First-principles data

r2SCAN+rVV10 predicts that a surface Hf atom (bonded to 6 O, and to Cl of the adsorbate; 1.5 Å below the adsorbate-free surface's top heavy atom) beside intact adsorbed SiCl2 on hydroxylated m-HfO2(-111) with terminal and bridging OH coverages of 2.3 and 2.3 nm⁻² (θ = 0.76 nm⁻²) (remark: at best metastable, as a reacted form is lower) has a shortest bond length Hf-O of 2.05 Å, a longest bond length Hf-O of 2.24 Å and a bond length Hf-Cl (to the adsorbate) of 2.68 Å.